PBE+D3(BJ) run on MoS2, free-standing 2D crystal, double layer, interlayer rotation 180°, S at the Mo top site finished: VBM depth below vacuum = 5.44 eV